Calculated properties

isolated neutral Ar–W diatomic system, lowest-energy state found, classical scattering from the repulsive branch, Ar incident on W at rest, as a function of laboratory energy / scalar-relativistic r²SCAN (remark: not checked against measurements) / cross-section for nuclear stopping at an energy of 122 eV 153 eV Å² / cross-section for nuclear stopping at an energy of 365 eV 281 eV Å² / cross-section for nuclear stopping at an energy of 1217 eV 502 eV Å² / cross-section for nuclear stopping at an energy of 3652 eV 777 eV Å²
the gas-phase dissociative ionization e⁻ + GeH3(SH) → GeH2(SH)⁺ + H + 2 e⁻ / ωB97M-V//ωB97X-D3(BJ) (remark: not checked against measurements) / thermochemical threshold E$_{th}$(0 K) 10.73 eV
gas-phase reaction Ru(allyl)2(CO)2 + NH3 → Ru(allyl)(NH2)(CO)2 + propene / transition-state theory on CCSD(T)//PBE0-D3(BJ) (remark: not checked against measurements; the saddle lies below the separated products; the barrier from the reactants' complex may be much higher) / common logarithm of the pseudo-unimolecular rate constant in s⁻¹ at 200 °C with the co-reactant at 100 Pa -6.7 / common logarithm of the pseudo-unimolecular rate constant in s⁻¹ at 300 °C with the co-reactant at 100 Pa -5.1 / common logarithm of the pseudo-unimolecular rate constant in s⁻¹ at 400 °C with the co-reactant at 100 Pa -4.0
amorphous indium zinc oxide with an atomic In:Zn ratio of 1:3, O atom (neighbours Zn at 1.89 Å (which has 4 O), Zn at 1.90 Å (4 O), Zn at 1.93 Å (4 O)), defect-free, melt-quenched sample 3, broadened by 1 eV, energy scale aligned to the experimental peak of ZnO / r²SCAN with a full core hole (remark: not checked against measurements; a learned potential made the glass) / O K-edge XANES peak height (absolute cross section, peak 1 of 4) 0.94 Mb / σ$_{abs}$ at O K-edge peak 2 of 4 0.94 Mb / σ$_{peak}$ (O K-edge XAS, peak 3 of 4) 0.45 Mb / O K-edge NEXAFS peak height (absolute cross section, 4th of 4 peaks) 0.42 Mb
gas-phase reaction YI → Y + I / PBE0-D3(BJ) (remark: not checked against measurements) / enthalpy of bond dissociation at 298 K 352.0 kJ/mol / ΔS$_{rxn}$ at 298 K and 1 bar 96 J/(mol K)
loss of one N(CH$_{3}$)$_{2}$ ligand from Al(N(CH$_{3}$)$_{2}$)2(Me-amd)* to give Al(N(CH$_{3}$)$_{2}$)(Me-amd)* + N(CH$_{3}$)$_{2}$* on RhAl(110) (Al/Rh-terminated), Me-amd: N,N'-dimethylacetamidinate / r²SCAN+rVV10//rev-vdW-DF2 (remark: the same calculation in rev-vdW-DF2 missed its lab check; the barrier may be far too high, as the path may not begin at the reactant's lowest pose) / forward barrier E$_{a}$,fwd, referenced to the adsorbed reactant 0.80 eV / transition-state energy referenced to the vapor-phase reactant -2.07 eV
In-Ga-Zn oxide (amorphous, 1:3:2 metal atomic ratio), Ga atom (bonded to 4 O; 3.21 Å from the defect) at interstitial H (charge -1; as H on metal; nearest metals Zn at 1.8 Å, In at 1.9 Å, Ga at 2.7 Å, In at 3.2 Å and Ga at 3.2 Å) / HSE06 on r²SCAN geometries (remark: such values missed their lab check; a learned potential made the glass; usually not the lowest form at this charge) / nuclear quadrupole coupling constant C_Q of ⁷¹Ga -16.9 MHz
gas-phase oxidative addition of NH3 to RhCl(PF3) to form RhH(NH2)Cl(PF3) / ωB97M-V//ωB97X-D3(BJ) (remark: this method missed its lab check on activation energies) / H(TS) − H(separated reactants) at 298 K on the singlet (S = 0) surface 18.6 kJ/mol
hydroxylated m-ZrO$_{2}$($\bar{1}$11), OH_br density = 4.5 nm⁻² (br = bridging), reaction O-H* + O-Hf(NEtMe)3* → (O)2Hf(NEtMe)2* + HNEtMe (later ligand exchange; following O-H* + Hf(NEtMe)4 → O-Hf(NEtMe)3* + HNEtMe; the grafted Hf is bonded to two O of the surface), in-plane supercell area 1.33 nm² / r²SCAN+rVV10 (remark: this method missed its lab check on barriers) / E$_{act}$ 1.15 eV / reverse activation energy from the adsorbed products 0.28 eV
OSG (SiCOH) with one methyl group per three Si atoms (modeled as Si$_{30}$C$_{10}$O$_{55}$H$_{30}$), reaction Si-O + H2O → Si-OH + H-O of one molecule with one Si-O bond, one typical bond, r = 1.62 Å, θ(Si–O–Si) = 132°, nearest neighbors of attacked Si: 4 O, of leaving O: 2 Si / rev-vdW-DF2 on r²SCAN+rVV10 geometries (remark: the same calculation in r2SCAN+rVV10 missed its lab check on reaction energies; the glass is a bond-switching model) / E(product) − E(empty glass) − E(free molecule) 0.23 eV
isolated Ru_ad on pseudomorphic Ru_2ML/Ir(111) / transition-state theory on PBEsol with r²SCAN+rVV10's prefactor (remark: not checked against measurements; the added element's arrangement is assumed) / single-path hopping rate in the most favorable direction at 25 °C 72 s⁻¹ / single-path hopping rate in the most favorable direction at 100 °C 11000 s⁻¹ / single-path hopping rate in the most favorable direction at 250 °C 3.2e+06 s⁻¹ / single-path hopping rate in the most favorable direction at 400 °C 7.6e+07 s⁻¹
V_O with added F near the a-SiO$_{2}$/a-InGaZnO$_{4}$ interface (model 2), z = 3.4 Å into amorphous InGaZnO$_{4}$, with z = 0 at interface 2 / HISS (remark: one site in one model; not checked against measurements) / E$_{b}$(F) at constant q = +1 (vs. free F atom, E$_{b}$ > 0 means bound) 6.00 eV / fluorine binding energy (positive when bound, relative to the free atom) for E$_{F}$ at the bottom of the conduction band of amorphous InGaZnO$_{4}$ 5.13 eV
aqueous-phase conversion of [VO$_{2}$(OH)$_{2}$]⁻ to [VO(O$_{2}$)(OH)$_{2}$]⁻ by H$_{2}$O$_{2}$ with release of H$_{2}$O, ligand, in any protonation state: peroxide / ωB97M-V/SMD//B3LYP-D4 with no outer waters (remark: not checked against measurements, and ωB97M-V/SMD's mean absolute error on binding constants is 8.1 log units) / log10(K$_{eq}$) at T = 25 °C 4.3 / standard Gibbs free energy change for the reaction at 25 °C -24.8 kJ/mol
gaseous GaBr3(py)⁺, doublet, cation of: tribromo(pyridine)gallium / ωB97X-D3(BJ) / q$_{Hirshfeld}$(Ga) 0.43 e / lowest net atomic charge on Br from Hirshfeld population analysis -0.08 e / highest q$_{Hirshfeld}$ among the Br atoms 0.08 e / Hirshfeld charge on the pyridine ligand 0.49 e / Hirshfeld spin density on Ga 0.01 / lowest Hirshfeld spin population among the bromine atoms 0.00
adsorption system AlH$_{3}$(N(CH$_{3}$)$_{3}$) on ruthenium (0001) / RPBE//rev-vdW-DF2 (remark: the same calculation in rev-vdW-DF2 missed its lab check on binding energies) / harmonic-oscillator adsorption free energy at 10 Pa, 200 °C -1.68 eV / harmonic-oscillator adsorption free energy at 10 Pa, 300 °C -1.41 eV / harmonic-oscillator adsorption free energy at 10 Pa, 400 °C -1.15 eV
h-boron nitride (P6$_{3}$/mmc), cobalt-for-boron substitution ($\mathrm{Co_{B}}$) / r²SCAN+rVV10 (remark: this charge state isn't settled) / distance between Co and its nearest neighbor N in the 0 charge state 1.78 Å / displacement of Co from the lattice site in charge state 0 1.09 Å
the reaction CH3OH* + Cl* → CH3O* + HCl* on Rh(111) precovered with 6.0 Cl per nm², 1.01 nm² cell / RPBE//rev-vdW-DF2 (remark: the clean surface's value is doubtful) / ΔE$_{TS}$ relative to the clean surface (gas-phase reference for both) 0.59 eV
amorphous Al$_{2}$O$_{3}$/amorphous InGaZn$_{4}$O$_{7}$ heterostructure, Al atom (bonded to 4 O at 1.73 to 1.81 Å; 3.1 Å from the defect's centre; 0.9 Å into the amorphous InGaZn4O7 from the interface) at an O vacancy with added 2 H (charge +4; 1.6 Å into the amorphous Al2O3 from the interface) in a stack / HSE06 ΔSCF (remark: atoms' shifts narrowly missed their lab check; one small model of the interface; includes a wider rearrangement of the stack; atoms move off their sites; the passivant doesn't stay bonded at the defect; the frozen core made Al's shifts 12% off in test molecules) / XPS binding-energy shift of Al 2p from the same atom's defect-free value 1.04 eV
In-Ga-Zn oxide (amorphous, 5:1:6 metal atomic ratio), 30 In atoms, pristine, quenched model 4 / r²SCAN with semicore states (remark: such values missed their lab check, which had only other elements; a learned potential made the glass) / overall mean magnitude of the ¹¹⁵In NMR quadrupolar coupling C_Q 199 MHz / mean absolute value of C_Q (e²qQ/h) for ¹¹⁵In in the 3 InO4 polyhedra 226 MHz / mean absolute value of C_Q (e²qQ/h) for ¹¹⁵In in the 12 InO5 polyhedra 202 MHz / mean absolute value of C_Q (e²qQ/h) for ¹¹⁵In in the 15 InO6 polyhedra 192 MHz
pristine NiO(100) surface, etch step HCl(g) → Cl (on 1 Ni) + H (on 1 O) (HCl splitting its H-Cl bond, starting over Ni and O), 1.38 nm² slab cell / rev-vdW-DF2//r²SCAN+rVV10 (remark: not checked against measurements; no Hubbard U) / energy change from the separated reactants to the product -1.10 eV
reaction Mo(N(CH3)2)4* → Mo(CH3NCH2)(N(CH3)2)3* + H* on Mo(111) / r²SCAN+rVV10//rev-vdW-DF2 (remark: this method puts whole depositions too far uphill) / ΔE$_{rxn}$ (species adsorbed separately) -1.22 eV
m-hafnium oxide, nitrogen–hydrogen defect pair ($\mathrm{N_{O}}$–$\mathrm{H_{i}}$), O site with 3 Hf ligands, mean bond length 2.08 Å, net spin moment 1 μB when the charge is +3 and 0 μB when it is +2, metastable geometry at charge +2 / DD-r²SCAN (remark: one charge is never the lowest (negative U); it has rearranged away from the named sites; the pair isn't bound at some charges) / mass-weighted atomic displacement between the relaxed +3 and +2 charge states 4.70 amu^½ Å / maximum atomic displacement between charge states +3 and +2 0.43 Å
N$_{2}$H$_{4}$ on N/Ti-terminated TiN(100) / r²SCAN+rVV10//rev-vdW-DF2 (remark: the same calculation in rev-vdW-DF2 missed its lab check on binding energies) / harmonic-oscillator adsorption free energy at 10 Pa, 200 °C 0.09 eV / harmonic-oscillator adsorption free energy at 10 Pa, 300 °C 0.35 eV / harmonic-oscillator adsorption free energy at 10 Pa, 400 °C 0.60 eV
an isolated pair of neutral Mn and Hf atoms, lowest electronic state found, head-on collision, by centre-of-mass energy / scalar-relativistic PBE0 (remark: not checked against measurements) / closest-approach distance at 300 eV 0.832 Å / closest-approach distance at 1000 eV 0.627 Å / closest-approach distance at 3000 eV 0.454 Å